Calculated properties

Within HSE06 on r2SCAN geometries, an O atom (bonded to 1 In, 1 Ga and 1 Zn; to 2 In, 1 Ga and 1 Zn without the defect; 2.91 Å from the defect) at interstitial H (charge +1; as a hydroxyl; nearest metals Ga at 2.4 Å, In at 2.6 Å, Zn at 2.7 Å, Ga at 2.9 Å and Zn at 3.4 Å) in InGaZnO₄ in a low-density amorphous state at 5.24 g/cm³ (remark: such values missed their lab check; a learned potential made the glass) is found to have a ¹⁷O quadrupolar coupling constant C_Q of 4.35 MHz. An O atom (bonded to 4 In; 2.63 Å from the defect) at an O vacancy (charge 0; the missing O was bonded to 2 In and 2 Zn; nearest metals Zn at 1.7 Å, In at 2.1 Å, In at 2.1 Å, Zn at 2.7 Å and Zn at 3.3 Å) in non-crystalline In-Zn oxide of metal composition In:Zn = 1:2 was studied in HSE06 on r2SCAN geometries (remark: such values missed their lab check; a learned potential made the glass; it may ionize in a larger cell), where its ¹⁷O quadrupolar coupling constant C_Q equals 2.23 MHz. A surface Zr atom (bonded to 6 O, and to N of the adsorbate; 1.1 Å below the adsorbate-free surface's top heavy atom) beside the adsorbed product of the step O-H* + Ta(NMe2)5 → O-Ta(NMe2)4* + HNMe2 on OH-terminated m-ZrO₂(001) (7.5 bridging OH nm⁻²) (adsorbate coverage of 0.93 per nm²) was studied in r2SCAN ΔSCF on r2SCAN+rVV10 geometries (remark: its lab check passed, but had no case like this; the product may have lower forms; less sure for a transition metal in a compound), where its Zr 3d5/2 chemical shift referenced to the substrate's own Zr 3d5/2 line equals 0.01 eV, its Zr 3d5/2 initial-state shift vs. the substrate line equals 0.03 eV and its final-state term of ΔE_B(Zr 3d5/2) relative to the substrate peak equals -0.02 eV. Si₂N₂O (space group Cmc2₁) (sinoite, c < b < a, (001) plane sheared along [110], other stress components allowed to relax) was studied in r2SCAN (remark: this method missed its lab check), where its τ_ideal (true shear stress, first peak) equals 19.2 GPa and its τ_ideal/G equals 0.252. Within ωB97X-D3(BJ), the IrCl₃ + SiH₂Cl₂ → IrHCl₂ + SiHCl₃ TS (ligand exchange, gas phase) (reaction path with spin multiplicity 3, step 2 of 2) is found to have an absolute value of the imaginary frequency of 105 1/cm, a d(Ir–Si) of the additional bond between the reactants of 2.41 Å, a Mayer bond order for the additional inter-reactant Ir-Si bond of 0.73, a net Hirshfeld charge on the first reactant moiety of -0.04 e and a net spin population on the first reactant fragment of 2.02. Within harmonic transition-state theory on optB88-vdW//rev-vdW-DF2, the splitting of surface-bound SiH₃CH₃ into adsorbed SiH₂CH₃ and one hydrogen adatom on the silicon-terminated (10-12) face of NbSi₂ precovered with 6.5 bromine atoms per square nanometer (periodic surface cell of 1.53 square nanometres) (remark: the same calculation in rev-vdW-DF2 missed its lab check on clean surfaces' barriers; the surface itself rearranges; an adsorbed state may be short-lived) is found to have a decadic logarithm of the forward rate coefficient in s⁻¹ at 200 °C of 2.6, a decadic logarithm of the forward rate coefficient in s⁻¹ at 300 °C of 4.1 and a decadic logarithm of the forward rate coefficient in s⁻¹ at 400 °C of 5.1. Within rev-vdW-DF2 on r2SCAN+rVV10 geometries, Re single atom on a free-standing 1H-WS₂ monolayer with a single O-for-S substitution in the top S layer (remark: the same calculation in r2SCAN+rVV10 missed its lab check; a lower state that displaces an atom of the sheet isn't counted) is found to have a −ΔE_ads at the most stable site, relative to the free atom of 2.68 eV and a relative energy of the deepest site (zero: adatom on pristine sheet) of -1.33 eV. La on Bi's site in rhombohedral Bi2Se3 (space group R-3m) was studied in HSE06 (remark: this method missed its lab check), where its stable dopant charge state q (the only one) equals 0.00 e. A Si atom (bonded to 3 O at 1.60 to 1.61 Å and 1 F at 1.60 Å; bonded to the added F; 2.6 Å into the amorphous SiO2 from the interface at the Si face (0001) of 4H-SiC) at an O vacancy with added F (charge 0; spin moment 1 μB; 1.0 Å into the amorphous SiO2 from the interface at the Si face (0001) of 4H-SiC) in a stack of SiO₂ on 4H-SiC(0001) and (000-1) was studied in HSE06 ΔSCF (remark: atoms' shifts narrowly missed their lab check; one small model of the interface; the mean of any spin-split line; the frozen core made Si's shifts 12% too large in test molecules; includes this model's interface dipole), where its Si 2p CLS vs. the mean BE inside defect-free 4H-SiC equals 3.09 eV. HCOO adsorbed on Ru(0001) already carrying 5.9 Cl adatoms per square nanometre (periodic surface cell of 1.02 square nanometres) was studied in r2SCAN+rVV10//rev-vdW-DF2 (remark: the same calculation in rev-vdW-DF2 missed its lab check on clean surfaces), where its formation energy taking H₂O(g), CH₄(g) and H₂(g) as reference states equals 0.99 eV and its adsorption energy difference from the bare surface (positive if weaker) equals 0.26 eV. Within r2SCAN with HSE06 band edges, a Pd atom occupying an In lattice site (PdIn) in Al₇InN₈ (space group Cm) (ordered alloy) (remark: less sure for a partly filled d or f shell; the host's gap may be too narrow) is found to have a (+2/+1) thermodynamic transition level above the valence band edge of 0.55 eV, a (+2/+1) thermodynamic transition level below the conduction band edge of 3.98 eV, a (+1/0) thermodynamic transition level above the valence band edge of 1.31 eV, a (+1/0) thermodynamic transition level below the conduction band edge of 3.22 eV, a (0/-1) thermodynamic transition level above the valence band edge of 2.80 eV and a (0/-1) thermodynamic transition level below the conduction band edge of 1.73 eV. The reaction Mg-O + NH3 → Mg-NH2 + H-O of one molecule with one Mg-O bond in glassy CaMgSi₂O₆ (at one 2.19 Å bond picked as typical, with the attacked Mg bonded to 6 O, and the leaving O to 1 Si, 2 Mg and 1 Ca at angles of 93°, 113° and 138° to the bond) was studied in transition-state theory on r2SCAN+rVV10 (remark: not checked against measurements; a learned potential made the glass; other bonds change too; the search is unsure in glasses with a metal; no tunnelling or back reaction), where its log10 of the number of reactions per bond per second at 400 °C when equilibrated with the gas at 1 bar equals -7.4 and its log10 of the number of reactions per bond per second at 900 °C when equilibrated with the gas at 1 bar equals -2.2. The reaction O-H* + HfCl4 → O-HfCl3* + HCl (first ligand exchange) on chlorinated α-Al2O3(0001), with 5.1 terminal Cl and 5.1 bridging OH per nm² (1.37 nm² cell) was studied in transition-state theory on RPBE//r2SCAN+rVV10 (remark: r2SCAN+rVV10 missed its lab check on barriers), where its log10 of the reaction rate per free site (s⁻¹) from the gas phase at 1 Torr and 100 °C equals -52.1, its log10 of the reaction rate per free site (s⁻¹) from the gas phase at 1 Torr and 200 °C equals -41.1, its log10 of the reaction rate per free site (s⁻¹) from the gas phase at 1 Torr and 300 °C equals -33.8 and its log10 of the reaction rate per free site (s⁻¹) from the gas phase at 1 Torr and 400 °C equals -28.7. A surface Ir atom (bonded to O and 9 Ir, and to C of the adsorbate; 1.0 Å below the adsorbate-free surface's top heavy atom; one of 2 alike) beside intact adsorbed dicobalt hexacarbonyl tert-butylacetylene on O-covered Ir(111) (0.25 ML, fcc sites, 2×2) (adsorbate coverage of 0.98 per nm²) was studied in r2SCAN+rVV10 (remark: at best metastable, as a reacted form is lower), where its length of the Ir–O bond equals 2.05 Å, its shortest Ir-Ir bond distance equals 2.63 Å, its upper end of the Ir–Ir bond-length range equals 2.95 Å and its length of the Ir-C bond to the adsorbed species equals 2.09 Å. AlH3(N(CH3)3) adsorbed on Al/Ni-terminated NiAl(110) precovered with 1.2 iPr-dad per nm² (1.64 nm² cell, iPr-dad: 1,4-diisopropyl-1,4-diazabutadiene) was studied in RPBE//rev-vdW-DF2 (remark: the same calculation in rev-vdW-DF2 missed its lab check on clean surfaces; the clean surface's cell may differ in width), where its adsorption energy difference from the bare surface (positive if weaker) equals 0.93 eV. CH₃C(CH₂)CH₃/HfN(100) with mixed Hf/N termination was studied in optB88-vdW//rev-vdW-DF2 (remark: the same calculation in rev-vdW-DF2 missed its lab check), where its surface binding energy of the adsorbate, E_b (negative if bound) equals -1.10 eV and its E_f (vs. CH₄(g), H₂(g)) equals 2.16 eV. The band of the antisymmetric C-H stretch of CH3 bonded to C (mixed with the symmetric C-H stretch of CH2 bonded to C and Rh; the 2nd highest in wavenumber of 3 such; one mode per cell) at the reacting site after the step ZnEt2 → ZnEt* + Et* on bare rhodium (111) substrate (slab model with a cell area of 1.0 nm²) was studied in r2SCAN+rVV10 (remark: not checked against measurements; the product may have lower forms), where its out-of-plane IR intensity per cell equals 9.1 km/mol. a 5-atom Ni cluster on β-Si3N4(10-10) with 4.5 NH2 and 4.5 NH per nm² (lowest form found, unreacted with the surface) was studied in rev-vdW-DF2 (remark: the same calculation in r2SCAN+rVV10 missed its lab check; an atom lies within the surface; rests on an intact structure that is metastable against reacting with the surface), where its energy per metal atom referenced to the bulk phase of the metal equals 1.72 eV and its E_frag (3 + 2 atoms, fragments adsorbed) equals 2.46 eV. Within rev-vdW-DF2, AlH(N(CH3)2) adsorbed on Al/Cu-terminated θ-CuAl2(101) (remark: this method missed its lab check) is found to have an E_f (vs. Al(s), CH₄(g), NH₃(g), H₂(g)) of 0.63 eV. Ge on La's site next to a vacancy of O in hexagonal La2O3 (space group P-3m1) (charge 0, spin 1/2, on the O site with 4 La at a mean 2.39 Å, about Cs symmetry, nucleus: O with 5 La at 2.40 to 2.85 Å, 3.19 Å from the atom with the most spin) was studied in HSE06 (remark: this charge is never the stable one), where its ¹⁷O hyperfine coupling (A_xx + A_yy + A_zz)/3 equals -14.6 MHz, its ¹⁷O anisotropic HFCC A_aniso (A∥ = A_iso + 2A_aniso) equals -3.25 MHz, its oxygen-17 quadrupole coupling constant (QCC) equals 1.36 MHz, its nuclear quadrupole coupling asymmetry η equals 0.01, its net spin within the atom's Voronoi cell equals 0.034 electrons and its s-projected spin magnetization within the atom's PAW sphere equals 0.002 electrons. Within PBEsol on r2SCAN geometries, Sb migration by the vacancy mechanism in HfC (space group Fm-3m) (on C's site, paired with a vacancy of C, rich limits set by the pure elements or spontaneous vacancies, ignoring other compounds) (remark: the same calculation in r2SCAN missed its lab check; diffusion in real samples may be far faster) is found to have a Hf-rich activation energy for diffusion via equilibrium vacancies of 3.65 eV and a C-rich activation energy for diffusion via equilibrium vacancies of 4.87 eV. the aqueous conversion of [Ba(C5H7O2)(H2O)7]⁺ (capped square antiprismatic, singlet, ligand bound by 2 carbonyl O) to [Ba(C5H7O2)(H2O)6]⁺ (dodecahedral, singlet, ligand bound by 2 carbonyl O) (balanced by liquid water; ligand, in any protonation state: acetylacetonate) was studied in ωB97M-V/SMD//B3LYP-D4 with 12 explicit outer waters and a learned potential's vibrations (remark: not checked against measurements; unsure by about 10 kJ/mol), where its standard Gibbs free energy change at 25 °C equals 21.0 kJ/mol. Within r2SCAN molecular dynamics, a struck N lattice atom in GaN (space group P6₃mc) (wurtzite phase, primary knock-on atom with 4 Ga nearest neighbors, 192-atom simulation cell, T = 0 K, initial velocity along [-1 0.57 0.43 0.55], 33° from the vector to a nearest neighbor, aimed 1.1 Å wide of the Ga atom 1.6 Å ahead) is found to have a peak kinetic energy of the most energetic secondary recoil for a primary recoil of 11.9 eV of 1.7 eV, a peak kinetic energy of the most energetic secondary recoil for a primary recoil of 14.3 eV of 1.9 eV, a peak kinetic energy of the most energetic secondary recoil for a primary recoil of 15.7 eV of 2.1 eV and a peak kinetic energy of the most energetic secondary recoil for a primary recoil of 17.2 eV of 2.2 eV. the aqueous cleavage of the Si-Si bond of SiH(OH)-Si on an edge of a ten-atom cage cut from silicon and capped with H, as on a (100) face (a cluster model of silicon) by F⁻ with NH4⁺ (3 further explicit waters, etchant at 1 mol/L, its parts already together, associative path) was studied in r2SCAN-D4/SMD//B3LYP-D4 (remark: this method missed its lab check), where its ΔG(separated reactants → product complex) at 25 °C equals -47.2 kJ/mol. Within r2SCAN+rVV10, sphalerite-structure GaN:(Be,Si) with 4.17 at.% Be and 4.17 at.% Si relative to all cations (stress-free, Ga₄₄Be₂Si₂N₄₈ SQS supercell, one configuration) is found to have a crystal volume per cation-sublattice site of 22.11 Å^3. Within r2SCAN, the (111) surface of TiN (space group Fm-3m) (17.1 Å slab, with a stepped cut in a cell of 5.98 × 5.98 Å at 60°, on one of the slab's two faces, for the N atom 2.15 Å below the outermost atom) (remark: r2SCAN probably overstates the clean faces' magnetism) is found to have a Bader effective charge Q of -1.73 e and a minimum N-Ti distance of 2.007 Å. Within HSE06 on r2SCAN geometries, an O atom (bonded to 2 In and 1 Zn; 3.61 Å from the defect) at an O vacancy (charge +2; the missing O was bonded to 1 In, 2 Ga and 1 Zn; nearest metals In at 2.3 Å, Ga at 2.3 Å, Ga at 2.4 Å, Zn at 2.9 Å and Ga at 3.0 Å) in amorphous In-Ga-Zn-O (In:Ga:Zn = 3:2:1) (remark: such values missed their lab check; a learned potential made the glass) is found to have a ¹⁷O quadrupolar coupling constant C_Q of 3.84 MHz. Within LAK on r2SCAN geometries, a Ga atom (bonded to 6 O at 1.92 to 2.04 Å) in amorphous In-Ga-Zn-O (In:Ga:Zn = 1:4:1) (undefected host, quenched structure no. 4) (remark: such values missed their lab check; a learned potential made the glass) is found to have a NQCC C_Q for Ga-71 of 11.6 MHz. the ethylcyclopentadienyl elimination step Al(N(CH₃)₂)(EtCp)* ⟶ Al(N(CH₃)₂)* + EtCp* on a RuAl(110) slab with mixed Al/Ru termination was studied in harmonic transition-state theory on RPBE//rev-vdW-DF2 (remark: an adsorbate's ring lies on the surface, and has nearly left its metal; the barrier may be far too high, as the top wasn't joined to the reactant; no saddle, as the path falls straight to the products), where its decadic logarithm of the forward rate coefficient in s⁻¹ at 200 °C equals 13.0, its decadic logarithm of the forward rate coefficient in s⁻¹ at 300 °C equals 13.1 and its decadic logarithm of the forward rate coefficient in s⁻¹ at 400 °C equals 13.1. Within HSE06, an Al vacancy near the interface of Si₃N₄ deposited on the polar faces of Al₀.₂₅Ga₀.₇₅N (5.8 Å into the Al₀.₂₅Ga₀.₇₅N from interface 1, the metal face, (0001), of Al₀.₂₅Ga₀.₇₅N against Si₃N₄, site bonded to 4 N) (remark: one site in one model; this method missed its lab check) is found to have an a_iso (14N, atom with the most spin, q = -1) of 18.9 MHz. An O atom (bonded to 1 In and 3 Zn; 2.61 Å from the defect) at interstitial H (charge -1; as H on metal; nearest metals In at 1.8 Å, Zn at 2.4 Å, Zn at 2.5 Å, In at 2.8 Å and Zn at 3.0 Å) in amorphous In-Ga-Zn-O (In:Ga:Zn = 2:1:3) was studied in LAK on r2SCAN geometries (remark: such values missed their lab check; a learned potential made the glass; usually not the lowest form at this charge; the sign means little, as η is near 1), where its ¹⁷O quadrupolar coupling constant C_Q equals -1.66 MHz. Within r2SCAN+rVV10//rev-vdW-DF2, the reaction TiF4* + Al* → TiF3* + AlF* on Al-terminated Al3Ti(110) precovered with 17.1 Al per nm² (1.4 nm² cell) (remark: the same calculation in rev-vdW-DF2 missed its lab check on clean surfaces' barriers; the surface itself rearranges; the layer rearranges into a higher form than its reference, and a lower one may exist; a structure isn't fully relaxed; the barrier may be too low, as DFT didn't follow the whole path; DFT didn't follow the whole path) is found to have a reaction barrier referenced to the separately adsorbed reactants of 0.09 eV.